Simulation summary

When a RhGa contact to 4H-SiC (000-1) is calculated with r2SCAN, the interfacial energy γ is 1.48 J/m2.
We ran r2SCAN on a Ru contact to Ge (111) and found that its interfacial energy γ is 0.88 J/m2.
When Rh2Sn on GaN(0001) is calculated with r2SCAN, the interfacial energy γ is 1.30 J/m2.
When a Zr2Cu contact to GaN (0001) is calculated with r2SCAN, the interfacial energy γ is -1.09 J/m2.
When a CuSe2 contact to AlN (000-1) is calculated with r2SCAN, the interfacial energy γ is 1.49 J/m2.
We ran r2SCAN on a TiRh3 contact to Ge (111) and found that its interfacial energy γ is 0.18 J/m2.
We ran r2SCAN on a VPt3 contact to In2AsP (110) and found that its interfacial energy γ is 0.36 J/m2.
When Pd on AlP(110) is calculated with r2SCAN, the interfacial energy γ is -1.65 J/m2.